DFT results

CoPdSe3 [P-1] | r2SCAN | magnetisation: 0.13 T | spin polarisation at Fermi level: 8 %
triclinic C13H9F2NO [#2] | r2SCAN+rVV10 | bulk modulus: 16 GPa